Simulation summary

[r2SCAN+rVV10] α-cristobalite SiO2(101) with 4.9 NH2 per nm², band of the N-C stretch of CH2 bonded to C and N (mixed with the N-C stretch of CH3 bonded to N; 2 modes per cell) at the reacting site after the step N-H* + Hf(NEtMe)4 → N-Hf(NEtMe)3* + HNEtMe, 1.6 nm² cell (remark: not checked against measurements; one of several forms of this termination; the product may have lower forms): IR band intensity per simulation cell (electric field along the surface normal) = 40 km/mol